Simulation summary

PBEsol on HSE06 geometries predicts that Be on Si's site next to Cl on C's site in 4H-SiC (P63mc) (4H polytype, charge 0, spin 1/2, on the hexagonal site of C and the quasi-cubic site of Si, about C1 symmetry, nucleus: Si with 3 C at 1.83 Å, 1 Cl at 2.50 Å and 3 Si at 2.63 to 2.65 Å, with the most spin) (remark: the isotropic part lacks core polarization) has an isotropic ²⁹Si hyperfine parameter A_iso of -79.4 MHz and a silicon-29 dipolar hyperfine coupling constant (A∥ − A_iso)/2 of -38.2 MHz.